Computed values

We ran r²SCAN on monoclinic La$_{6}$As$_{2}$P$_{3}$Se [#12] and found that its critical temperature for superconductivity with Coulomb parameter μ* = 0.10 is 0.00 K and its critical temperature for superconductivity with Coulomb parameter μ* = 0.16 is 0.00 K.
When monoclinic LaMoO$_{5}$ (lanthanum molybdenum oxide) [#14] is calculated with r²SCAN (remark: has imaginary modes), the high-frequency dielectric constant ε$_{∞}$ is 3.54, the optical refractive index is 1.88, the Δn is 0.057, the below-bandgap Fresnel reflectance is 0.094, the high-frequency polarizability α$_{∞}$ is 12.6 Å³ per formula unit and the frequency of the highest polar LO mode is 967 cm⁻¹.
We ran HSE06 with spin–orbit coupling on conduction-band electrons in rhombohedral Sr$_{6}$CdSn(BO$_{3}$)$_{6}$ [#148] and found that its thermopower at 900 K for a doping level of 1e+18 cm⁻³ is -564 μV K⁻¹, its thermopower at 900 K for a doping level of 1e+19 cm⁻³ is -366 μV K⁻¹ and its thermopower at 900 K for a doping level of 1e+20 cm⁻³ is -180 μV K⁻¹.
We ran HSE06 with spin–orbit coupling on holes in BaMg3TiN4 [Cm] and found that its thermopower at 300 K for a doping level of 1e+18 cm⁻³ is 599 μV K⁻¹, its thermopower at 300 K for a doping level of 1e+19 cm⁻³ is 402 μV K⁻¹, its thermopower at 300 K for a doping level of 1e+20 cm⁻³ is 214 μV K⁻¹ and its thermopower at 300 K for a doping level of 1e+21 cm⁻³ is 86 μV K⁻¹.
When hole carriers in Aurivillius-phase BaBi$_{2}$Nb$_{2}$O$_{9}$ is calculated with HSE06 with spin–orbit coupling, the thermopower at 600 K for a doping level of 1e+18 cm⁻³ is 720 μV K⁻¹, the thermopower at 600 K for a doping level of 1e+19 cm⁻³ is 522 μV K⁻¹, the thermopower at 600 K for a doping level of 1e+20 cm⁻³ is 326 μV K⁻¹ and the thermopower at 600 K for a doping level of 1e+21 cm⁻³ is 141 μV K⁻¹.
We ran r2SCAN+U and HSE06 on cubic Cs$_{2}$TlFeF$_{6}$ (cesium thallium iron fluoride) [#225] and found that its frequency of the highest polar LO mode is 510 cm⁻¹.
When holes in MgNi2H3 [Cmce] is calculated with r2SCAN with spin–orbit coupling (remark: The undoped crystal's own electrons and holes change the coefficient by 10 μV/K or more up to 10²⁰ per cm³ at 300 K, up to 10²¹ at 600 K and up to 10²¹ at 900 K, and the second set's often at heavier doping and lower temperature too. Those values hang on the overlap, and on giving electrons and holes the same relaxation time. r2SCAN can close a real gap), the thermopower at 300 K for a doping level of 1e+18 cm⁻³ is 0 μV K⁻¹, the thermopower at 300 K for a doping level of 1e+19 cm⁻³ is 0 μV K⁻¹, the thermopower at 300 K for a doping level of 1e+20 cm⁻³ is 0 μV K⁻¹ and the thermopower at 300 K for a doping level of 1e+21 cm⁻³ is 0 μV K⁻¹.
When orthorhombic TiOCl [#59] (300 K) is calculated with r2SCAN+U+rVV10, the median group velocity of heat-carrying phonons along the direction of highest thermal conductivity is 3.2 km/s and the κ-weighted median phonon lifetime for transport along the most conductive direction is 4.9 ps.
We ran HSE06 with spin–orbit coupling on InGeTe3 [R-3] and found that its undoped thermopower at 600 K with ∇T along a is 0 μV K⁻¹, its undoped thermopower at 900 K with ∇T along a is -89 μV K⁻¹, its undoped c-axis Seebeck coefficient at 600 K is -761 μV K⁻¹ and its undoped c-axis Seebeck coefficient at 900 K is -402 μV K⁻¹.
We ran HSE06 on rhombohedral K$_{3}$Cr(OH)$_{6}$ [#167] and found that its high-frequency dielectric constant ε$_{∞}$ is 2.48, its optical refractive index is 1.58, its Δn is 0.052, its below-bandgap Fresnel reflectance is 0.050 and its high-frequency polarizability α$_{∞}$ is 14.3 Å³ per formula unit.
We ran r²SCAN on ZnO [R3m] and found that its low-frequency dielectric constant is 9.2. Measurements on ZnO (P63mc) find a static permittivity of 8.33.
When monoclinic CuFe$_{2}$(P$_{2}$O$_{7}$)$_{2}$ [#14] is calculated with HSE06, the high-frequency dielectric constant ε$_{∞}$ is 2.96, the optical refractive index is 1.72, the Δn is 0.016, the below-bandgap Fresnel reflectance is 0.070 and the high-frequency polarizability α$_{∞}$ is 25.3 Å³ per formula unit.